Calculated properties

1. Ag2HgGeS2Se2 [Fmm2]: SevenNet-0 (machine-learned potential) shear modulus (Hill average) 9.85 GPa, Young's modulus (Hill average) 27.53 GPa, Poisson's ratio (Hill average) 0.398, longitudinal speed of sound in a polycrystal 3.191 km/s, transverse speed of sound in a polycrystal 1.312 km/s, elastic Debye temperature 149.6 K
2. Pd3Sn4 [R-3m]: PET-MAD-S 1.6 (machine-learned potential) shear modulus (Hill average) 29.10 GPa, Young's modulus (Hill average) 79.13 GPa, elastic constant C11 119.1 GPa, elastic constant C12 81.36 GPa, elastic constant C13 75.58 GPa, elastic constant C33 143.0 GPa